Computed values

Task: estimate the PBE+D3(BJ) result for a (11-20)-oriented surface of InGaPAs in R3m, rhombohedral (12.4 Å thick film) (remark: doubtful: it includes the strain energy of another functional's geometry).
Answer: surface energy 0.79 J/m2

Q: What does PET-MAD-S 1.6 (machine-learned potential) give for a (100)-oriented surface of Na2LiTe3 in Cmcm, orthorhombic (21.1 Å thick film)?
A: The surface energy is 0.35 J/m2.

Q: What does RPBE give for a (100)-oriented surface of HfWO4 in Cmmm, orthorhombic (10.2 Å thick film)?
A: The surface energy is 0.81 J/m2.

Task: estimate the r2SCAN result for a (11-20)-oriented surface of CdHgTe2 in P3m1, trigonal (4.6 Å thick film).
Answer: surface energy 0.16 J/m2

Q: What does PBEsol give for a (100)-oriented surface of SrNi2Ge2 in I4/mmm, tetragonal (4.1 Å thick film)?
A: The surface energy is 1.13 J/m2.

Q: What does LDA give for a (11-20)-oriented surface of GaAl4As3Sb2 in R3m, rhombohedral (4.2 Å thick film) (remark: doubtful: it includes the strain energy of another functional's geometry)?
A: The surface energy is 0.63 J/m2.

Q: What does MEAM (force field) give for a (001)-oriented surface of B11 ZrAg in P4/nmm, tetragonal (6.5 Å thick film)?
A: The surface energy is 2.31 J/m2.

Task: estimate the PET-MAD-S 1.6 (machine-learned potential) result for a (010)-oriented surface of HfNbAl6 in C2/m, monoclinic (7.8 Å thick film).
Answer: surface energy 1.98 J/m2